Computed values

With DFT-PBEsol, we obtain for Sr₆As₃P (No. 8) a mean distance from P to its 8 nearest neighbours of 3.213 Å and a mean distance from As to its 8 nearest neighbours of 3.238 Å. Calculations on Pt2Pd6AsP (Cm) with DFT-r2SCAN yield a mean distance from P to its 8 nearest neighbours of 2.419 Å and a mean distance from As to its 8 nearest neighbours of 2.475 Å.